clean TiN(100), reaction Si2Cl6 → SiCl3* + SiCl3* at a full inhibitor layer of butanethiol (bound by BuSH → C4H9S* + ½ H2; 5.6 per nm²), less one molecule per cell,, 1.78 nm² supercell, gas pressure 10 Pa | transition-state theory on rev-vdW-DF2//r2SCAN+rVV10 (remark: not checked against measurements; from a constrained structure, not a true saddle; the reference layer relaxed to a lower form; with estimated vibrations) | base-10 logarithm of the unimolecular rate constant from the adsorbed state in s⁻¹ at 400 °C: -13.9
clean (110) facet of W, reaction Hf(NMe2)4 → C8H23HfN4* + H* (by C-H scission; Hf(NMe2)4 = tetrakis(dimethylamido)hafnium) at a full inhibitor layer of pentanenitrile (bound by BuCN → C5H8N* + ½ H2; 2.7 per nm²), less one molecule per cell,, 1.48 nm² supercell, gas pressure 10 Pa | transition-state theory on r2SCAN+rVV10 (remark: not checked against measurements; an unconfirmed saddle; assumes that the H is carried off; other bonds change too; with estimated vibrations) | log10(r_net / s⁻¹) per site at 150 °C, competing reactions neglected: 0.9 | log10(r_net / s⁻¹) per site at 250 °C, competing reactions neglected: -0.6 | log10(r_net / s⁻¹) per site at 350 °C, competing reactions neglected: -1.5
amorphous HfO2 with 6.7 OH per nm², tris(methylcyclopentadienyl)yttrium adsorbed on a full inhibitor layer of (dimethylamino)trimethylsilane (bound by SiMe3(NMe2) + H* → SiC3H9* + C2H7N; 2.5 per nm²), 1.19 nm² cell | rev-vdW-DF2//r2SCAN+rVV10 (remark: not checked against measurements; one patch of a glass that a learned potential made) | adsorption energy for molecular (undissociated) adsorption, negative if favourable: -0.75 eV
amorphous SiO2 with 4.1 OH/nm², reaction AlHMe2 → AlC2H6* + H* (AlHMe2 = hydridodimethylaluminium) at a full inhibitor layer of (dimethylamino)trimethylsilane (bound by SiMe3(NMe2) + H* → SiC3H9* + C2H7N; 2.8 per nm²), less one molecule per cell,, 1.45 nm² supercell, gas pressure 10 Pa | transition-state theory on rev-vdW-DF2//r2SCAN+rVV10 (remark: not checked against measurements; one patch of a glass that a learned potential made; the product can fall back, so it assumes a further step that takes 1 s; the slab has a lower form; with estimated vibrations) | log10(r_net / s⁻¹) per site at 150 °C, competing reactions neglected: -0.9 | log10(r_net / s⁻¹) per site at 250 °C, competing reactions neglected: -2.8 | log10(r_net / s⁻¹) per site at 350 °C, competing reactions neglected: -4.7
clean (111) facet of Cu, reaction Ru(EtCp)2 → C14H17Ru* + H* (by C-H scission; Ru(EtCp)2 = bis(ethylcyclopentadienyl)ruthenium) at a full inhibitor layer of octylphosphonic acid (bound by OctPO3H2 → PC8H18O3* + ½ H2; 5.4 per nm²), less one molecule per cell,, 1.48 nm² supercell, gas pressure 10 Pa | transition-state theory on rev-vdW-DF2//r2SCAN+rVV10 (remark: not checked against measurements; from a constrained structure, not a true saddle; the final products' energy is unknown; the inhibitors move aside, over an unknown barrier; the reference layer relaxed to a lower form; with estimated vibrations) | log10(r_net / s⁻¹) per site at 150 °C, competing reactions neglected: -40.4 | log10(r_net / s⁻¹) per site at 250 °C, competing reactions neglected: -32.8 | log10(r_net / s⁻¹) per site at 350 °C, competing reactions neglected: -27.6
clean (0001) facet of Ru, reaction HfCp2Me2 → C12H15Hf* + H* (by C-H scission; HfCp2Me2 = bis(cyclopentadienyl)dimethylhafnium) at a full inhibitor layer of 3-hexyne (bound by hexyne → C6H9* + ½ H2; 3.2 per nm²), less one molecule per cell,, 1.57 nm² supercell, gas pressure 10 Pa | transition-state theory on rev-vdW-DF2//r2SCAN+rVV10 (remark: not checked against measurements; assumes that the H is carried off; with estimated vibrations) | log10(r_net / s⁻¹) per site at 150 °C, competing reactions neglected: -17.2 | log10(r_net / s⁻¹) per site at 250 °C, competing reactions neglected: -14.6 | log10(r_net / s⁻¹) per site at 350 °C, competing reactions neglected: -12.8